[r2SCAN ΔSCF on r2SCAN+rVV10 geometries] clean monoclinic HfO2(001) surface, surface Hf atom (bonded to 4 O, and to 2 F of the adsorbate; 0.8 Å below the adsorbate-free surface's top heavy atom) beside reacted WF6 (split into F5OW (with O from the slab, on Hf) and F (on Hf)), at a coverage of 0.95/nm² (remark: its lab check passed, but had no case like this; the surface is metastable, as it has a lower form; other products may be lower; less sure for a transition metal in a compound): Hf 4f7/2 binding energy shift relative to the substrate peak = 0.26 eV, initial-state component of the Hf 4f7/2 binding energy shift with respect to the substrate line = -0.03 eV, core-hole screening contribution to the Hf 4f7/2 BE shift relative to the substrate signal = 0.29 eV
[DD-r2SCAN] baddeleyite (ZrO2), Si_Zr center, energetically preferred configuration in each charge state (remark: not checked against measurements): (+/0) charge transition level above the VBM = 1.21 eV, pressure coefficient of the energy separation from the VBM up to the (+1/0) level = -40 meV/GPa, shift per unit pressure of the (+1/0) trap depth measured from the conduction band edge, E_C − E_T = 41 meV/GPa